DFT results

r2SCAN meta-GGA run on In5GaAs6 in Cm, +3.6% biaxial strain in the (001) plane finished: longest center-to-vertex distance in the In coordination polyhedron = 2.727 Å, ε⊥ (normal to the (001) plane) = -1.919 %